First-principles data

Compound, Space group, Functional, Computed excess of the least direct gap over the band gap in TASK [eV]
Si5B11C5P11, Pmm2, TASK, 0.12
Ta4Si3N8, P6_3/mmc, TASK, 0.23
Zn2BeWN4, I-4, TASK, 0.38
perovskite ThTaN3, -, TASK, 0.00
CaLaAlTiO6, Pc, TASK, 0.03
ordered In0.2Al0.8N, Cmc2_1, TASK, 0.00
LaY3Hf2Ta2N10, P1, TASK, 0.00
CdSnF6, Pn-3, TASK, 0.00
MgNb2O4, Pnnm, TASK, 0.00
Ba3Ag2Sc2O5Te2, I4/mmm, TASK, 0.17
wolframite InTaO4, P2/c, TASK, 0.19
YSc4N5, R-3m, TASK, 0.87